Simulation summary

We ran rev-vdW-DF2 on I₂Mn (C2/m) (+2.4% [010] uniaxial strain) and found that its cell length a is 7.063 angstrom, its cell parameter along the b axis is 4.181 angstrom, its lattice constant c is 6.708 angstrom, its ρ_calc is 5.176 g/cm3, its mean nearest-neighbour distance is 2.879 angstrom and its minimum first-shell distance around Mn is 2.879 angstrom. In the lab, unstrained I2Mn (P-3m1) shows a density of 5.01 g/cm³.
When Hf₂S₈TiZr (P2/m) (under biaxial strain of -2% in the (001) plane) is calculated with SevenNet-0+D3(BJ) (machine-learned potential), the strain energy is 8.231 meV atom⁻¹ and the ⟨σ_∥⟩ (tension positive) is -3.209 GPa.
We ran r²SCAN on HfO₄Zr (P2₁/m) (remark: doubtful: it includes the strain energy of another functional's geometry) and found that its heat of formation is -3.83 eV/atom.
We ran HSE on a sheet of WMoS4 (+0.75% biaxial strain in its plane) and found that its calculated minimum direct band gap is 2.143 eV.